Computed values

NbWCo9Cu (R3m) by r2SCAN meta-GGA -> bulk modulus 229 GPa
Ba2SrO3 (C2/m), C2 ordered phase by SevenNet-0 (machine-learned potential) -> bulk modulus 68 GPa
PtAg3 (I4/mmm) by GGA-PBEsol -> bulk modulus 153 GPa
MgCdZnHgS4 (Pmm2), cell parameters taken from MgCdZnHgSe4 by GGA-PBEsol -> bulk modulus 32 GPa
KHSe (P21/m) by r2SCAN meta-GGA (remark: doubtful: it relaxed to a cell whose proportions differ from the given one's by over 8%) -> bulk modulus 14 GPa
Pd2AgSn (P4/mmm), cell parameters taken from Pd2CuSn by PET-OMat-S (machine-learned potential) -> bulk modulus 189 GPa
La6Co2Pd (P-31c) by MACE-MPA-0 (machine-learned potential) -> bulk modulus 25 GPa
CdHgZn2S4 (Pm) by Stillinger-Weber (force field) -> bulk modulus 72 GPa
Hf3ZrC2Te2 (P3m1) by r2SCAN meta-GGA -> bulk modulus 148 GPa
La2Pt3Hg3 (Amm2) by PET-OMAD-S (machine-learned potential) -> bulk modulus 84 GPa
NbCo2Al5 (I4/mmm) by PET-OMat-S (machine-learned potential) -> bulk modulus 136 GPa
CuSnZn2O4 (Pmm2) by MACE-MPA-0 (machine-learned potential) -> bulk modulus 65 GPa